Calculated properties

VMoNi$_8$ (P4/m) | DFT (PBEsol) | E$_{form}$: -0.1 eV atom⁻¹
MoRu$_4$Cu (I422) | DFT (PBEsol) | E$_{form}$: 0.4 eV atom⁻¹